DFT results

Q: What does r²SCAN+rVV10 give for the reaction Si-N + H2 → Si-H + H-N of one molecule with one Si-N bond in Si2N2O (amorphous) (at one 1.69 Å bond picked as typical, with the attacked Si bonded to 1 O and 3 N, and the leaving N to 3 Si at angles of 90° and 156° to the bond) (remark: a learned potential made the glass)?
A: The calculated HOMO–LUMO gap at Γ of the initial molecule-free cell is 3.21 eV and the calculated E_g (supercell, Γ, pre-reaction complex) is 3.26 eV.